{"formula": "RbCeHg₂I₈", "sg": "#2", "xc": "r²SCAN+U", "magnetization M [μ_B/atom]": 0.08}